PBE gives the (110) facet of tetragonal CuPt intermetallic (P4/mmm, tetragonal) (film thickness 5.9 Å) a D(E) averaged from about 0.2 eV below to about 0.2 eV above EF of 1.010 states/eV per atom.
PBE gives the (100) facet of tetragonal gallium(III) phosphate (I-4, tetragonal) (film thickness 9.9 Å) an electron affinity of 5.19 eV.
PBE+D3(BJ) gives VSn3S8 (P-3m1) a D(E) averaged from about 0.4 eV below to about 0.4 eV above EF of 0.399 states/eV per atom, a spin polarization around the Fermi energy of 59.84 % and a largest single-site spin moment (m_max) of 1.018 μ_B.
PBE gives the (001) facet of monoclinic ordered Ge0.5Si0.5O2 (P21/c, monoclinic) (film thickness 9.4 Å) a theoretical minimum vertical band gap of 2.512 eV.